1. Ge<sub>2</sub>MnS<sub>4</sub>, freestanding sheet: PET-OMat-S (machine-learned potential) (remark: doubtful: it includes the strain energy of another functional's geometry) formation enthalpy -0.4 eV atom⁻¹